DFT results

- low-cristobalite SiO2(101) (single-silanol coverage: 4.9 nm⁻²), band of the antisymmetric deformation of CH3 bonded to Ga (4 modes per cell) at the reacting site after the step Hf-O-H* + GaMe3 → Hf-O-GaMe2* + CH4 (earlier: HfCl4 binds at O-H and loses Cl as HCl, then H2O replaces the grafted group's Cl with OH, releasing HCl (three times)), 1.6 nm² cell: r2SCAN+rVV10 (remark: such values missed their lab check in r2SCAN+rVV10; the product may have lower forms) intensity-weighted harmonic frequency ΣI_iω_i/ΣI_i 1446 cm^-1, harmonic frequency with H replaced by D 1045 cm^-1